DFT results

orthorhombic V₅Ge₄ in #62, double counting: fixed, bands: pbesol, kelvin: 600; PBEsol+DMFT at 600 K with a fixed double counting; magnetic-ion contribution to the states at the poorer edge of the DMFT gap (0 if there is no gap or a wide band sets it) 0.00 %
orthorhombic SnCoMn₂ in #44; r2SCAN meta-GGA; theoretical bandgap energy 0.00 eV
BiF3 in Pnma; r2SCAN meta-GGA; shear modulus of elasticity 33 GPa; modulus of elasticity 85 GPa
(0 0 1)-oriented tetragonal Ir₂Ti₂La surface in #139; r2SCAN meta-GGA; surface energy per unit area 1.52 J m⁻²
Fe9Co2 in C2/m; r2SCAN meta-GGA; magnetization M 2.50 Bohr magnetons per atom
orthorhombic TiO₅S in #62; r2SCAN meta-GGA; formation energy per atom -2.22 eV per atom [measured: TiO5S (phase not stated): formation enthalpy = -1637 kJ/mol (298 K)]
CuGaGeS4 in I-4; AFQMC on cohesion (against r2SCAN); ΔE_coh (AFQMC − DFT) 0.08 eV per atom
tetragonal Zn₂SiTe₄ in #82; HSE06 hybrid DFT; theoretical min. direct gap 1.80 eV; bandgap calculated with spin–orbit coupling (SOC) 1.32 eV
InO(OH) in Pmn21, (010) surface; r2SCAN+rVV10; surface energy per unit area 1.08 J m⁻²
rhombohedral ZnCo₄Si₃ in #146; r2SCAN meta-GGA; formation energy per atom -0.34 eV per atom
monoclinic TiF₃ in #15; r2SCAN+U+rVV10; theoretical min. direct gap 1.61 eV
monoclinic AgAsO₂ in #5; r2SCAN meta-GGA; bulk modulus K 48 GPa
defect chalcopyrite Ga₂ZnTe₄; r2SCAN meta-GGA; (∂Eg/∂T)_V at T ≈ 300 K (fixed cell, r²SCAN phonons) -0.444 meV/K
monoclinic ZnBa₂O₃ in #15; HSE06 hybrid DFT; theoretical bandgap energy 4.41 eV
tetragonal Pd₃Pr₂P₄ in #115; r2SCAN meta-GGA (remark: 4f moments left out); magnetization M 0.00 Bohr magnetons per atom
(112̄0)-oriented trigonal AlGaN₂ surface in #156; r2SCAN meta-GGA; surface energy per unit area 2.21 J m⁻²